{"compound": "NiAuBi4", "space_group": "C2/c", "method": "r2SCAN+rVV10", "ħω_p [eV]": 3.86, "r.m.s. Fermi speed [×10⁵ m/s]": 5.12, "ρ_0 × λ [×10⁻¹⁶ Ω m²]": 18.6, "minimum plasma frequency [eV]": 3.49, "largest principal value of ω_p [eV]": 4.34, "product of bulk resistivity and mean free path (ρ_0λ) along the optimal axis [×10⁻¹⁶ Ω m²]": 15.1}
{"compound": "tetragonal ZnGaSb₂", "space_group": "No. 122", "method": "r2SCAN+rVV10", "bare Drude plasma energy [eV]": 4.56, "lowest principal unscreened plasma frequency [eV]": 4.45, "lowest plasmon energy [eV]": 14.28, "solar absorptance α_s (opaque) [%]": 54, "visible light transmittance of a 10 nm film [%]": 68, "hyperbolic bandwidth [eV]": 0.00}
{"compound": "Y2AgP2O", "space_group": "C2/m", "method": "r2SCAN", "bulk modulus divided by modulus of rigidity": 2.57, "longitudinal wave velocity [km/s]": 5.17, "transverse elastic wave velocity v_t [km/s]": 2.62, "average sound velocity [km/s]": 2.93, "Debye temperature θ_D [K]": 329, "minimum lattice contribution to the thermal conductivity [W/mK]": 0.82}
{"compound": "triclinic BaSc₂(SeO₃)₄", "space_group": "No. 2", "method": "r2SCAN", "electron effective mass m* [m₀]": 3.00}